Crystal, Space group, System, Theory, Remark, Result
SiCl2(CH3)2* dissociation into SiCl2CH3* and CH3* on Ir(111), -, -, RPBE//rev-vdW-DF2, "a lower path, on which other bonds change too, may exist; further bonds break past the saddle; the reactant is unbound in this method, so this means little", "forward barrier Ea,fwd, referenced to the adsorbed reactant 1.60 eV"
the reaction IrF6* + SiCl3* → IrF5* + SiCl3F* on Si-terminated IrSi(011) (axes b < a < c), -, -, RPBE//rev-vdW-DF2, this method puts whole depositions too far uphill, reaction energy with each species adsorbed separately -1.12 eV
In/Cl co-substituted anatase TiO2 with 2 In on the Ti sublattice and 2 Cl on the O sublattice per 8 f.u., -, "lowest-energy config. found, stress = 0, SG Cm", r2SCAN+rVV10, not checked against measurements; the anatase cell is probably only metastable, smallest unit cell dimension 3.719 Å; second-largest lattice parameter 4.792 Å; longest lattice parameter 9.369 Å; V/Z 41.71 Å^3; largest deviation of an atom from its ideal position 0.62 Å
otherwise hydrogen-covered 4H-SiC(000-1), -, "reaction SiHCl3(g) → SiCl3* + H* (dissociative adsorption) at two neighbouring top atoms (bare C and bare C), surface cell area 0.98 nm²", RPBE//r2SCAN+rVV10, r2SCAN+rVV10 missed its lab check on barriers; a barrierless path may exist; a spin crossing wasn't calculated; its electronic state is in doubt, "activation barrier from the adsorbed state 0.04 eV; energy of the transition state above the separated reactants 0.22 eV; barrier for the reverse reaction 3.44 eV; overall reaction barrier, maximum energy rise from any state to a subsequent state 0.22 eV"
CH2NH2* dissociation into CH2* and NH2* on Ru(10-15), -, -, rev-vdW-DF2, this method missed its lab check, "forward barrier Ea,fwd, referenced to the adsorbed reactant 1.09 eV"
carbon at the coincidence-lattice interface between the (110) face of Mo and the (0001) face of Ti, -, "interfacial solute density of one atom per 1.05 nm², 15:14 surface cells in coincidence at 0.4°, titanium layer strained by 1.4% and -0.6%", r²SCAN, "this method missed its lab check; an idealized interface, with no sites tried inside the Ti; the partner has distorted; the host has moments that may be an artifact", "Rice-Wang ΔW_sep per solute, solute retained on the cleaved Mo surface (< 0 embrittling) 1.17 eV; ΔW_sep (solute on the Mo fracture surface) 0.18 J m⁻²"
pristine (100) surface of TiN, -, "reaction [C4H9S]* + SiH2I2 → I* + [C4H9S]SiH2I* at a full inhibitor layer of butanethiol (bound by BuSH → C4H9S* + ½ H2; 5.6 per nm²), less one molecule per cell,, 1.78 nm² supercell, gas pressure 10 Pa", transition-state theory on rev-vdW-DF2//r2SCAN+rVV10, "not checked against measurements; other bonds change too; the product can fall back, so it assumes a further step that takes 1 s; the reference layer relaxed to a lower form; with estimated vibrations", "lg(r_net / s⁻¹) per site, competing pathways excluded, T = 250 °C -17.2; lg(r_net / s⁻¹) per site, competing pathways excluded, T = 400 °C -16.2; lg(r_net / s⁻¹) per site, competing pathways excluded, T = 550 °C -15.6"
monoclinic hafnium dioxide, P2_1/c, "point defect W_i, charge -1, spin 1/2, about C1 symmetry, nucleus: Hf with 7 O at 2.07 to 2.24 Å, 2.88 Å from the atom with the most spin", r2SCAN on HSE06 geometries, hardly checked against measurements for such a metal; the isotropic part lacks core polarization, isotropic component of the ¹⁷⁷Hf hyperfine tensor -8.40 MHz; ¹⁷⁷Hf anisotropic hyperfine parameter b (A∥ = a + 2b) -0.56 MHz
rutile germanium oxide, P4_2/mnm, "F_O-V_Ge, charge -2, spin 1/2, about Cs symmetry, nucleus: Ge with 6 O at 1.86 to 1.91 Å, 1.91 Å from the atom with the most spin", PBEsol on HSE06 geometries, -, CQ(⁷³Ge) 9.91 MHz; spin density integrated over the atom's Voronoi cell -0.006 electrons
a-InZnO (In:Zn = 1:5), -, "O atom (neighbours Zn at 1.96 Å (which has 4 O), Zn at 2.00 Å (5 O), In at 2.16 Å (6 O), In at 2.18 Å (6 O)), undefected host, quenched structure no. 1", LAK ΔSCF on r2SCAN geometries, not checked against measurements; a learned potential made the glass, oxygen 1s core-level binding energy minus its mean value in the film without defects -0.27 eV
gas-phase dissociative ionization e⁻ + tBu-amd → (CH3)3CNCNC(CH3)3⁺ + CH3 + 2 e⁻, -, "parent molecule: the neutral radical of the N,N'-di-tert-butylacetamidinato ligand", B2GP-PLYP-D3(BJ)//ωB97X-D3(BJ), not checked against measurements, thermochemical reaction threshold ΔE(0 K) 8.61 eV
La2Ir7, R-3m, r2SCAN lattice parameters and atomic positions, r2SCAN+SOC, -, "ρλ along the a axis at constant λ 18.4 ×10⁻¹⁶ Ω m²; resistivity–mean free path product for transport along c, constant-λ approximation 30.8 ×10⁻¹⁶ Ω m²; ρ·λ (constant-MFP model, with ρ taken as 3/Tr σ) 21.3 ×10⁻¹⁶ Ω m²"
gaseous SiMe, -, name: methylsilicon, B2GP-PLYP-D3(BJ)//ωB97X-D3(BJ), not checked against measurements, VIE 7.05 eV; IP_ad 6.95 eV; VEA 0.67 eV; anion VDE 0.80 eV
acid-base equilibrium [Ge(HO2)(OH)4]⁻ + H2O ⇌ H⁺ + [Ge(HO2)(OH)5]²⁻ in water, -, "ligand, in any protonation state: peroxide", PBE0-D3(BJ)/SMD//B3LYP-D4 with 12 explicit outer waters, the same calculation in ωB97M-V/SMD missed its lab check; the method's mean absolute error on like measurements is 2.2 log units, −log₁₀ Ka (T = 25 °C) 10.1
amorphous Al2O3 with 7.2 OH groups/nm², -, "Si atom (bonded to 4 I, and to O of the surface) of intact adsorbed SiI4, adsorbed at an areal density of 0.90/nm²", r2SCAN ΔSCF on r2SCAN+rVV10 geometries, "not checked against measurements; one small patch, and a learned potential made the glass; the surface is metastable, as it has a lower form; at best metastable, as a reacted form is lower", ΔBE(Si 2p3/2) vs. gas-phase SiI4 (reference Si bonded to 4 I) -1.69 eV; initial-state contribution to the silicon 2p3/2 chemical shift from silicon with 4 bonded iodine neighbours in SiI4 vapour -0.88 eV; screening contribution to the Si 2p3/2 binding energy shift with respect to Si bound to 4 I atoms in gaseous SiI4 -0.81 eV
isolated system of one neutral aluminum atom and one neutral tantalum atom, -, "lowest-lying state found, measured from the free-atom dissociation limit", scalar-relativistic r2SCAN, "not checked against measurements; lacks spin-orbit coupling, which matters here", pair potential V(r) at r = 1.5 Å 13.11 eV; pair potential V(r) at r = 1.6 Å 8.413 eV; pair potential V(r) at r = 1.8 Å 2.979 eV; pair potential V(r) at r = 2 Å 0.070 eV; pair potential V(r) at r = 2.2 Å -1.370 eV; pair potential V(r) at r = 2.4 Å -1.986 eV
pseudomorphic Ru on Os(0001), -, -, RPBE, the same calculation in r2SCAN+rVV10 missed its lab check on wetting, "layer 1 addition energy per atom, relative to the equilibrium bulk metal (negative: wets) -0.16 eV; incremental formation energy per atom of layer 2 vs. unstrained bulk metal 0.03 eV; incremental formation energy per atom of layer 3 vs. unstrained bulk metal -0.02 eV; Δγ for the first monolayer, bulk-metal reference -0.40 J m⁻²; first-layer binding energy per atom with respect to isolated gas-phase atoms (positive if bound) 6.14 eV; burial energy per atom of the first monolayer, below the substrate's top layer 0.16 eV"
water attack on Si(OH)F2-F with Si–F bond rupture in aqueous media, -, "associative route in pure H₂O, 3 explicit waters in addition to the reactants", PBE0-D3(BJ)/SMD//B3LYP-D4, "this method missed its lab check; in ωB97M-V/SMD it lies below a neighboring minimum, so is no barrier from that side", "TS2 free energy referenced to the free reactants (H-transfer step, T = 25 °C) 3.5 kJ mol⁻¹"
isolated system of one neutral oxygen atom and one neutral selenium atom, -, "lowest electronic state found, classical scattering, repulsive part of the potential, vs. center-of-mass energy", scalar-relativistic Hartree-Fock, not checked against measurements, momentum transfer cross-section σmt at a collision energy of 100 eV 2.53 Å²; momentum transfer cross-section σmt at a collision energy of 300 eV 1.51 Å²; momentum transfer cross-section σmt at a collision energy of 1000 eV 0.703 Å²; momentum transfer cross-section σmt at a collision energy of 3000 eV 0.313 Å²
a shorted capacitor of tetragonal (P4mm) BaTiO3 (001) between Al(001) electrodes, -, "16 cation planes thick, ending in TiO2 below and BaO above, fcc Al strained to fit the film, abrupt single-domain model, polarized toward the top interface, polarity named as it started, planes counted from the interface that the polarization points away from", r2SCAN+rVV10, not checked against measurements; the film lost most of its polarization as it relaxed; an electrode reconstructed, local cation–anion polar displacement normal to the interface at cation plane 7 0.06 Å; local cation–anion polar displacement normal to the interface at cation plane 8 0.02 Å; local cation–anion polar displacement normal to the interface at cation plane 9 -0.02 Å; local cation–anion polar displacement normal to the interface at cation plane 10 -0.05 Å; local cation–anion polar displacement normal to the interface at cation plane 11 -0.10 Å; local cation–anion polar displacement normal to the interface at cation plane 12 -0.11 Å
"CH4 on unpassivated, bare Ta(110)", -, "intact molecule, surface coverage 0.81 nm^-2", r2SCAN+rVV10, -, shortest nonbonded H···Ta distance between adsorbate H and surface Ta 3.32 Å; largest change in C-H bond length on adsorption 0.003 Å
amorphous InGaZnO4 (cooled at 270 K/ps), -, "In atom (with a share of the trapped electrons; neighbours O at 2.05, 2.19, 2.25 and 2.27 Å; nearest metal Zn at 2.93 Å; 1.76 Å from the defect) at an O vacancy (charge 0; the missing O was bonded to 2 In and 1 Zn; nearest metals Zn at 1.7 Å, In at 1.8 Å, In at 2.3 Å, Ga at 3.2 Å and Ga at 3.2 Å)", HSE06 on r2SCAN geometries, "such values missed their lab check, which had only other elements; a learned potential made the glass", indium-115 quadrupolar coupling C_Q -296 MHz; EFG asymmetry parameter η 0.67
amorphous In-Zn oxide (In:Zn = 1:1), -, "O atom (bonded to 2 In and 2 Zn; 2.81 Å from the defect) at an O vacancy (charge 0; the missing O was bonded to 1 In and 3 Zn; nearest metals In at 1.7 Å, Zn at 1.7 Å, Zn at 1.7 Å, Zn at 2.6 Å and Zn at 3.3 Å)", r²SCAN, such values missed their lab check; a learned potential made the glass, ¹⁷O C_Q 4.12 MHz; EFG asymmetry parameter η 0.29
Cr on Mo's site beside O on S's site in free-standing monolayer 2H-MoS2, -, -, HSE06, "such sites, shapes and spins missed their lab check", nearest-neighbor distance of the O atom (to Cr) in the 0 charge state 1.98 Å; Bader charge of the O atom in charge state 0 -1.08 e; nearest-neighbor distance of the Cr atom (to O) in the -1 charge state 1.96 Å; Bader charge of the Cr atom in charge state -1 1.34 e; nearest-neighbor distance of the O atom (to Cr) in the -1 charge state 1.96 Å; Bader charge of the O atom in charge state -1 -1.08 e